First-principles data

According to optB88-vdW//rev-vdW-DF2, the reaction MoO2(acac)2* + O* → MoO2(CH3C(O)CHC(CH2)O)(acac)* + OH* on Mo(111) (acac: acetylacetonate) (remark: the same calculation in rev-vdW-DF2 missed its lab check) has an activation barrier from the separately adsorbed reactants of 0.75 eV.

At the rev-vdW-DF2 level, RuCl4* + AlH2* → AlH2Cl* + RuCl3* on Ru(0001) (remark: this method missed its lab check; further bonds break past the saddle) shows an activation barrier from the separately adsorbed reactants of 0.39 eV.

At the rev-vdW-DF2 level, the reaction RhCp(CO)2* + H* → Rh(CO)2* + CpH* on Rh(111) (remark: this method missed its lab check; the path may rise further; only an estimate, as no saddle converged) shows an activation barrier from the separately adsorbed reactants of 0.42 eV.

According to rev-vdW-DF2, the reaction Ir(acac)(CO)2* + O* → Ir(acac)(CO)* + CO2* on Ir(111) precovered with 5.0 O per nm² (1.61 nm² cell, acac: acetylacetonate) (remark: this method missed its lab check on clean surfaces' barriers; the barrier may be too high, as the path starts above the reactants' lowest state; the barrier may be too low, as DFT didn't follow the whole path; DFT didn't follow the whole path) has an activation barrier from the separately adsorbed reactants of 1.72 eV.